We ran r²SCAN on r²SCAN+rVV10 geometries on a Ni atom (in C5H5Ni; bonded to 2 C, and to 3 N of the surface) of the adsorbed product of the step N-H* + NiCp2 → N-Ni(C5H5)* + CpH on β-Si3N4 (0001) with surface densities of 6.0 nm⁻² for NH2 and 6.0 nm⁻² for NH (surface coverage 0.67 nm⁻²) (remark: the product may have lower forms) and found that its atoms-in-molecules (AIM) charge on Ni in the ground state is 0.77 e.
We ran PBEsol on r²SCAN geometries on palladium at an interstitial site (Pd(i)) in orthorhombic molybdenum hemicarbide (Mo2C) (space group Pbcn) (remark: not checked against measurements) and found that its dissolution energy of Pd, referenced to bulk Pd is 5.34 eV.
We ran PBEsol on HSE06 geometries on a chromium atom occupying a silicon lattice site (Cr(Si)) in orthorhombic disilicon dinitride oxide (Si2N2O) (space group Cmc21) (charge +1, spin 1/2, about C1 symmetry, nucleus: O with 1 Si at 1.65 Å and 1 Cr at 1.70 Å, 1.7 Å from the atom with the most spin) and found that its isotropic part of the ¹⁷O hyperfine tensor is 2.27 MHz, its ¹⁷O anisotropic HFCC A_aniso (A∥ = A_iso + 2A_aniso) is -5.57 MHz, its eQV_zz/h at the ¹⁷O nucleus is -3.61 MHz and its Voronoi spin population of the atom is 0.021 electrons.
We ran optB86b-vdW on r²SCAN geometries on vacancy-mediated migration of beryllium in trigonal tungsten hemicarbide (W2C) (space group P-31m) (substituting for W, as a complex with a vacant W site) (remark: not checked against measurements; activation energies built on it missed their lab check) and found that its in-plane migration barrier, (001) plane is 2.40 eV, its upper bound on the migration barrier for three-dimensional diffusion is 2.62 eV and its highest saddle-point energy for solute jumps, relative to the most stable solute–vacancy pair is 2.25 eV.